DFT results

Within r²SCAN, ScTaCoSi2 in C2/m is found to have a shortest distance from Sc to its first shell of neighbours of 2.628 Å and a longest distance from Sc to its first shell of neighbours of 3.381 Å.
BiScO3 in Cc was studied in GGA-PBEsol, where its shortest distance from Sc to its first shell of neighbours equals 2.070 Å and its longest distance from Sc to its first shell of neighbours equals 2.146 Å.
Within r²SCAN, Sc4La2As2S in Cm is found to have a shortest distance from Sc to its first shell of neighbours of 2.534 Å and a longest distance from Sc to its first shell of neighbours of 3.011 Å.
Sc4AsS4 in C2/m was studied in r²SCAN, where its shortest distance from Sc to its first shell of neighbours equals 2.536 Å and its longest distance from Sc to its first shell of neighbours equals 2.701 Å.